With PBE0-D3(BJ)//ωB97X-D3(BJ), we obtain for the gas-phase dissociative ionization e⁻ + Si(tBu)F3 → SiF3 + tBu⁺ + 2 e⁻ (remark: not checked against measurements) a thermochemical threshold at 0 K of 10.44 eV.

Calculations on the gas-phase DEA reaction SnFBr₃ + e⁻ → SnBr₃ + F⁻ with B2GP-PLYP-D3(BJ)//ωB97X-D3(BJ) (remark: not checked against measurements) yield a thermochemical threshold at 0 K of 1.11 eV.

With r²SCAN-D4//ωB97X-D3(BJ), we obtain for the gas-phase ion-pair formation e⁻ + GaMe2(OCH2CF3) → GaMe2⁺ + OCH2CF3⁻ + e⁻ (remark: not checked against measurements) a thermochemical threshold at 0 K of 7.74 eV.

Calculations on the gas-phase dissociative ionization e⁻ + GeH(OMe)3 → GeH(OMe)2 + OCH3⁺ (rearranged) + 2 e⁻ with r²SCAN-D4//ωB97X-D3(BJ) (remark: not checked against measurements) yield a thermochemical threshold at 0 K of 11.01 eV.

Calculations on the gas-phase ion-pair formation e⁻ + CH2SiMe3 → CH3Si(CH2)CH3⁺ + CH3⁻ + e⁻ (parent molecule: trimethylsilylmethyl radical) with CCSD(T)//ωB97X-D3(BJ) (remark: not checked against measurements) yield a thermochemical threshold at 0 K of 10.02 eV.

Calculations on the process BCl(NH₂)₂(g) + e⁻ → B(NH₂)₂(g) + Cl⁺(g) + 2e⁻ with ωB97M-V//ωB97X-D3(BJ) (remark: not checked against measurements) yield a thermochemical threshold at 0 K of 18.38 eV.

Calculations on the gas-phase dissociative ionization e⁻ + Sn(vinyl) → Sn + C2H3⁺ + 2 e⁻ with PBE0-D3(BJ)//ωB97X-D3(BJ) (remark: not checked against measurements; an atom's spin-orbit lowering may be too small) yield a thermochemical threshold at 0 K of 11.31 eV.

Calculations on the gas-phase ion-pair formation e⁻ + GaH2(SiMe3) → GaH2⁻ + SiMe3⁺ + e⁻ with CCSD(T)//ωB97X-D3(BJ) (remark: not checked against measurements) yield a thermochemical threshold at 0 K of 8.05 eV.

With ωB97M-V//ωB97X-D3(BJ), we obtain for the gas-phase dissociative electron attachment e⁻ + (SiMeCl2)2 → CH3SiCl2SiCl2⁻ + CH3 (parent molecule: 1,1,2,2-tetrachloro-1,2-dimethyldisilane) (remark: not checked against measurements) a thermochemical threshold at 0 K of 0.91 eV.

Calculations on the gas-phase dissociative ionization e⁻ + SiEt3 → SiEt2⁺ + C2H5 + 2 e⁻ with ωB97M-V//ωB97X-D3(BJ) (remark: not checked against measurements) yield a thermochemical threshold at 0 K of 9.93 eV.

With ωB97M-V//ωB97X-D3(BJ), we obtain for the gas-phase dissociative electron attachment e⁻ + ZnMe(OtBu) → Zn(OtBu) + CH3⁻ (remark: not checked against measurements) a thermochemical threshold at 0 K of 3.21 eV.

With PBE0-D3(BJ)//ωB97X-D3(BJ), we obtain for ion-pair production in the gas phase (e + Mo(CO)(N₂) → N₂⁺ + Mo(CO)⁻ + e) (remark: not checked against measurements; a ground state's spin is unsure) a thermochemical threshold at 0 K of 15.89 eV.

With ωB97M-V//ωB97X-D3(BJ), we obtain for the gas-phase dissociative ionization e⁻ + Hdmamp → CH3C(CH2)(CH3)OH⁺ (rearranged) + NMe2 + 2 e⁻ (parent molecule: 1-dimethylamino-2-methyl-2-propanol) a thermochemical threshold at 0 K of 9.12 eV.

Calculations on the gas-phase DEA reaction RuH₂Cl + e⁻ → RuH₂ + Cl⁻ with CCSD(T)//ωB97X-D3(BJ) (remark: not checked against measurements; a species has a lower, rearranged form) yield a thermochemical threshold at 0 K of -0.12 eV.

Calculations on the gas-phase dissociative electron attachment e⁻ + SiCl(NMe2) → Si(NMe2) + Cl⁻ with B2GP-PLYP-D3(BJ)//ωB97X-D3(BJ) (remark: not checked against measurements) yield a thermochemical threshold at 0 K of 0.94 eV.

With CCSD(T)//ωB97X-D3(BJ), we obtain for the gas-phase dissociative ionization e⁻ + WOBr2 → WBr2 + O⁺ + 2 e⁻ (remark: not checked against measurements; some of this molecule's thresholds have a large triples correction; a ground state's spin is unsure) a thermochemical threshold at 0 K of 21.21 eV.

Calculations on the process SnH₂Cl(g) + e⁻ → SnHCl(g) + H⁺(g) + 2e⁻ with PBE0-D3(BJ)//ωB97X-D3(BJ) (remark: not checked against measurements) yield a thermochemical threshold at 0 K of 15.21 eV.

Calculations on the gas-phase DEA reaction TaH₂Cl₂ + e⁻ → TaHCl₂ + H⁻ with r²SCAN-D4//ωB97X-D3(BJ) (remark: not checked against measurements) yield a thermochemical threshold at 0 K of 2.26 eV.

With ωB97M-V//ωB97X-D3(BJ), we obtain for the gas-phase dissociative electron attachment e⁻ + Hf(NMe2)2(OMe) → Hf(NMe2)2 + OCH3⁻ (remark: not checked against measurements) a thermochemical threshold at 0 K of 3.37 eV.

Calculations on electron-impact ion-pair formation from gas-phase FeH₂(CO)₂ giving FeH(CO)₂⁺ and H⁻ with r²SCAN-D4//ωB97X-D3(BJ) (remark: not checked against measurements; a ground state's spin is unsure; a structure keeps a stray imaginary mode) yield a thermochemical threshold at 0 K of 9.55 eV.

Calculations on the gas-phase dissociative ionization e⁻ + SiCl2(OiPr) → SiCl2⁺ + OiPr + 2 e⁻ with B2GP-PLYP-D3(BJ)//ωB97X-D3(BJ) (remark: not checked against measurements) yield a thermochemical threshold at 0 K of 12.72 eV.

Calculations on the gas-phase dissociative ionization e⁻ + As2 → As⁺ + As + 2 e⁻ (parent molecule: diarsenic) with r²SCAN-D4//ωB97X-D3(BJ) (remark: an atom's spin-orbit lowering may be too small) yield a thermochemical threshold at 0 K of 13.82 eV.

With PBE0-D3(BJ)//ωB97X-D3(BJ), we obtain for TiH⁺ formation from gas-phase TiHF (e⁻ + TiHF → TiH⁺ + F + 2e⁻) (remark: not checked against measurements) a thermochemical threshold at 0 K of 12.86 eV.

With r²SCAN-D4//ωB97X-D3(BJ), we obtain for the gas-phase ion-pair formation e⁻ + EtPO3H2 → CH3CHP(O)(OH)2⁺ (rearranged) + H⁻ + e⁻ (parent molecule: ethylphosphonic acid) (remark: not checked against measurements) a thermochemical threshold at 0 K of 9.87 eV.